Compound, Space group, System, Theory, Remark, Result
KAuS, Pnma, -, r2SCAN, -, static dielectric constant 7.0
Bi1 Ga2 P1, No. 122, -, r2SCAN, -, formation energy -0.22 eV per atom
Hf1 Mo1 N4 Zr2, No. 187, -, HSEsol, -, density of states within about 0.2 eV of the Fermi level 0.278 states/eV per atom
Ga1 Mg1 Ru1, No. 47, under biaxial strain of +0.8% in the (100) plane, r2SCAN, without LO-TO splitting, highest zone-center phonon frequency 310 cm⁻¹